| Formula | Space group | Case | Theory | Result |
|---|---|---|---|---|
| ordered Zr0.25Ti0.75SiO4 | C2, No. 5 | - | MACE-MPA-0+D3(BJ) (machine-learned potential) | polycrystalline shear modulus in the Voigt-Reuss-Hill approximation 84.30 GPa; polycrystalline Young's modulus (Hill) 222.1 GPa; Γ-point frequency of the computational cell's topmost phonon branch 886.0 cm⁻¹; mixing energy relative to ZrSiO4 and TiSiO4 in the I41/a structure 12.81 meV atom⁻¹; isotropic Poisson ratio (VRH) 0.318; longitudinal wave velocity of the polycrystalline aggregate 8.335 km/s |
| PdCu4Sb (palladium copper antimonide) | F-43m, No. 216 | Co incorporated on the Cu sublattice, site fraction 1/16 | DFT-PBEsol | density of states within about 0.4 eV of the Fermi energy 0.500 states/eV per atom; spin polarization ratio near the Fermi energy -11.46 %; net magnetic moment of the simulation cell (spin only) 1.088 μ_B; maximum spin magnetic moment on a single atom 1.045 μ_B |